{"compound": "ReSb5O12(SO4)4", "space_group": "P-1", "method": "HSE06, on the structure from r2SCAN+rVV10, of the electrons alone, at long wavelengths", "HSE06 refractive index": 1.884, "birefringence at the HSE06 level": 0.048}